CuCo4AlSe8 (F-43m) by LDA => calculated lowest direct band-gap energy E_dir 0.338 eV
MnZnFe4O8 (F-43m) by r2SCAN => magnetic moment per atom 1.07 Bohr magnetons per atom; vs lab value: Mn0.5Zn0.5Fe2O4 (alloy, spinel, Fd-3m): saturation moment per atom = 1 μB
Pd3Cu3Sb2 (R-3m), under 4 GPa pressure by PBEsol => density of states within about 0.2 eV of the Fermi energy 0.375 states/eV per atom
Ti2TaWAl8 (Imm2) by PBE (remark: doubtful: it includes the strain energy of another functional's geometry) => ΔEf -0.26 eV/atom